Calculated properties

compound	case	method	remark	result
Ge vacancy with added H near the interface of pseudomorphic Si0.5Ge0.5 on Si(001)	3.5 Å into the Si0.5Ge0.5 from interface 1	HISS	one site in one model; the same calculation in HSE06 missed its lab check	transition level above valence band of Si0.5Ge0.5 (0/-1) 0.64 eV; transition level above valence band of Si0.5Ge0.5 (-1/-2) 0.85 eV
interstitial O at the interface between SiO2 and Si0.5Ge0.5(001) strained to the Si lattice	1.7 Å into the Si0.5Ge0.5 from interface 1, bonded to 2 Si at charge 0, bonded to 3 Si at charge -2	DFT-r2SCAN	one site in one model; one charge is only metastable; its depth differs with its charge; the same calculation in HSE06 missed its lab check	transition level above valence band of Si0.5Ge0.5 (0/-1) 4.04 eV; transition level above valence band of Si0.5Ge0.5 (0/-2) 2.18 eV